{"formula": "an O vacancy near the interface of amorphous SiO2 on amorphous InGaZnO4", "case": "4.2 Å into the amorphous InGaZnO4 from interface 1, at a site bonded to 1 Ga + 2 In", "xc": "TASK", "remark": "one site in one model; a metastable level in HSE06; the glass itself may hold the carrier; not converged with the cell's size; the same calculation in HSE06 missed its lab check", "+1/0 CTL referenced to the VBM of amorphous InGaZnO4 [eV]": 1.49}